First-principles data

- KNa₂VO₄ (potassium sodium vanadium oxide) (space group Cmcm): r2SCAN enthalpy of formation -2.4 eV atom⁻¹
- PbMgBr4 (space group C2/m): HSE06 theoretical minimum vertical gap between the valence and conduction bands 4.17 eV
- Li₂Ba₂LaN₃ (lithium barium lanthanum nitride) (space group P3m1): rev-vdW-DF2 depth of the highest occupied state below the vacuum level in an isolated layer 2.33 eV, vacuum level difference across the freestanding monolayer 0.09 eV, theoretical E_g(monolayer) − E_g(bulk) 0.00 eV, isolated-layer net areal moment density m/A 0 μB per nm², layer exfoliation energy 19.7 meV Å⁻²
- Rh-Pd-Bi compound RhPdBi₄ (space group Cm): r2SCAN enthalpy of formation -0.2 eV atom⁻¹
- Ba₃Lu₂O₆ (barium lutetium oxide) (space group I4/mmm): r2SCAN enthalpy of formation -3.3 eV atom⁻¹
- MnFe₂SiN₄ (space group P222₁): r2SCAN net spin moment 0.0 μB per atom
- LaMnSiF (space group P4/nmm): r2SCAN net spin moment 0.0 μB per atom
- Li₃Ti₃Cl₁₄ (lithium titanium chloride) (space group P1): r²SCAN+rVV10 (remark: the magnetic order is undecided) largest local moment 0.68 Bohr magnetons, magnetic polarization J 0.02 T, lowest energy among non-FM spin configurations, referenced to FM 0.0 meV per magnetic atom
- Nb-Sn compound Nb₇Sn (space group Im3̄m): PBE shear modulus G 59 GPa, elastic modulus (E) 159 GPa
- Ni₃InN (nickel indium nitride) (space group Pm3̄m): r2SCAN net spin moment 0.0 μB per atom
- SmMgSn2 (space group P4/mmm): r2SCAN (remark: 4f levels left out) theoretical band gap 0.0 eV
- NaBeSb (space group P-6m2): r2SCAN enthalpy of formation -0.3 eV atom⁻¹
- LiTiCl3 (space group F222): r²SCAN+U+rVV10 enthalpy of formation -1.9 eV atom⁻¹
- La₂O₂(CO₃) (lanthanum oxycarbonate) (space group Ama2): PBE theoretical minimum vertical gap between the valence and conduction bands 3.96 eV
- Sr2AuO2I (space group R-3m): HSE06 theoretical minimum vertical gap between the valence and conduction bands 3.72 eV
- CrTiSiO₅ (space group C2/c): r²SCAN+U net spin moment 0.0 μB per atom